Calculations on rhombohedral Al4C3 (-2.4% biaxial strain parallel to (0001)) with LDA yield a calculated lowest direct bandgap of 1.972 eV.
With HSE06, we obtain for trigonal ScAlN2 in P3m1 (+2.4% biaxial strain parallel to (0001)) a calculated bandgap of 4.02 eV.
In the lab, NiAl (Pm-3m) shows a = 2.887 Å (298 K) and a density of 5.9 g/cm³ (B2). Calculations on β-NiAl with PBEsol yield a lattice constant a of 2.862 Å, a density ρ of 6.066 g/cc and an average nearest-neighbor distance ⟨d_NN⟩ of 2.479 Å.
With PBEsol, we obtain for MgZnO2 in P-6m2 (+2% uniaxial strain along [1-100]) a lowest zone-center optical phonon frequency (negative if imaginary) of 193.2 cm⁻¹.